* clean Co(0001) surface versus an a-SiO2 surface with 4.1 OH groups per nm², initial uptake of Hf(NO3)4 with no inhibitor, P_prec = 10 Pa: transition-state theory on optB88-vdW//r2SCAN+rVV10 (no better than guessing on published processes) (remark: r2SCAN+rVV10 missed its lab check on sticking probabilities; first steps on ideal surfaces, not a film's selectivity; one patch of a glass that a learned potential made; the slab has a lower form; this approach missed its lab check on selectivity; uptake on Co(0001) may be too high) log10 of the Co(0001)/SiO2 uptake rate ratio at 250 °C 2.4, log10 of the Co(0001)/SiO2 uptake rate ratio at 350 °C 3.0